{"formula": "aqueous conversion of [Ce(C6H5O2)(H2O)7]²⁺ (tricapped trigonal prismatic, doublet, ligand bound by 1 phenolic O and 1 phenolic OH, protonated at coordinated phenolic O) to [Ce(C6H5O2)(H2O)7]²⁺ (dodecahedral, doublet, ligand bound by 1 phenolic O, protonated at phenolic O)", "case": "ligand, in any protonation state: catecholate", "xc": "ωB97M-V/SMD//B3LYP-D4 with 12 explicit outer waters and a learned potential's vibrations", "remark": "not checked against measurements; unsure by about 10 kJ/mol", "ΔG⦵ at 25 °C [kJ/mol]": 13.0}